## orthorhombic intermetallic Mo5RuPtAl [Pmm2]
BEEF-vdW results
N(E) within ~0.2 eV of E_F: 0.645 states/eV per atom

## orthorhombic Ta2TiGe2Si4 [C222]
MACE-MPA-0 (machine-learned potential) results
volume: 15 Å3/atom

## SrPt3Cu2 [P6/mmm]
r²SCAN results
phonon-limited basal-plane resistivity at 300 K: 22.39 μΩ-cm
c-axis resistivity due to electron-phonon scattering at 300 K: 16.22 μΩ-cm
electron-phonon coupling constant λ: 0.250
electron mean free path at 300 K: 11.05 nm

## trigonal Zn3Se2Te [P3m1]
PET-OMat-S (machine-learned potential) results
ΔH_f: -0.6 eV/atom

## cubic intermetallic PdAg7 [Fm-3m]
TPSS results
ΔH_f: 0.0 eV/atom

## tetragonal intermetallic AgAl [P4/mmm]
AM05 results
N(E) within ~0.2 eV of E_F: 0.359 states/eV per atom
mean Fermi velocity ⟨v_F⟩: 9.849 10⁵ m/s
ħω_p (directional average): 8.296 eV
ab-plane unscreened plasma frequency: 8.257 eV
intraband plasma frequency ω_p (E ∥ c): 8.374 eV
directionally averaged resistivity–mean free path product: 8.245 10⁻¹⁶ Ω m²

## CdBe2Zn2Se5 [R3m]
HSE results
conduction-band effective mass: 0.16 m_e

## triclinic YCdRbBr5Cl [P1], +2% uniaxial strain along [001], other dimensions held
MACE-MPA-0 (machine-learned potential) results
energy difference ΔE with respect to the unstrained lattice: 0.546 meV per atom
axial stress under uniaxial loading (tensile positive): 0.220 GPa